Task: estimate the r2SCAN+rVV10 result for La4BiSeS2 in P2/m.
Answer: formation energy -2.1 eV per atom

Task: estimate the r²SCAN result for Na5TlSn3 in P21/c.
Answer: formation energy -0.3 eV per atom

Q: What does r²SCAN give for FeRuP in Pnma?
A: The formation energy is -0.4 eV per atom.

Task: estimate the r²SCAN result for Ag3IrBr2F6 in C2/m.
Answer: formation energy -1.2 eV per atom